- NaTl-type lithium aluminide, -1% biaxial strain in the (001) plane: DFT-r2SCAN volume per atom 15.8 Å^3/atom